First-principles data

Formula, Space group, Case, Method, Result
Ba2Ca3O5, R-3m, -, r2SCAN, calculated density 4.85 g/cc; E_hull (compound itself excluded from the hull) 69 meV atom⁻¹; cohesive energy per atom 5.42 eV per atom
Cu2ZnMn3O8, P4_332, -, r²SCAN+rVV10, formation energy -1.72 eV per atom
AgGaNb2S5, Pmn2_1, -, r²SCAN+rVV10, magnetic moment per atom 0.00 μ_B/atom
MnFeSe2I, P2_1/m, -, r²SCAN+rVV10, formation energy -0.55 eV per atom
Rb2AuBi, Cmcm, -, r²SCAN+rVV10, shear modulus of elasticity 6 GPa; elastic modulus (E) 16 GPa
Ti4Mn3Fe, Im-3m, -, r2SCAN, K_0 60 GPa
CaZrAs, Cmme, -, r2SCAN, maximum local magnetic moment 0.26 μ_B; saturation magnetization 0.00 T; magnitude of the spin polarization at the Fermi level 0.00 %; E(lowest non-FM order) − E(FM) -9 meV per magnetic atom
Mn3Al, I4/mmm, (100) surface plane, r2SCAN, E_surf 1.88 J/m²